{"formula": "decomposition of surface-bound CH3CH(CH3)OH to surface-bound CH3C(CH3)OH and H on Mo(110) with 10.7 coadsorbed F atoms per nm²", "case": "1.12 nm² cell", "xc": "harmonic transition-state theory on r2SCAN+rVV10//rev-vdW-DF2", "remark": "the same calculation in rev-vdW-DF2 missed its lab check on clean surfaces' barriers; the layer has a lower arrangement that the search missed; the barrier may be too high, as the path starts above the reactants' lowest state; the barrier may be too low, as DFT didn't follow the whole path; any barrier to entering the layer is left out; may be too fast, as any rise to the separated fragments isn't counted", "log10 of the reactive sticking coefficient at 300 °C, neglecting site blocking by the layer": -4.1}
{"formula": "the reaction Rh(MeCp)(chd)* → Rh(MeCp)* + chd* on Rh(100)", "case": "chd: 1,3-cyclohexadiene", "xc": "harmonic transition-state theory on RPBE//rev-vdW-DF2", "remark": "the path may rise further; only an estimate, as no saddle converged", "log10 of the probability of reaction per surface impingement from the gas at 300 °C": -15.2}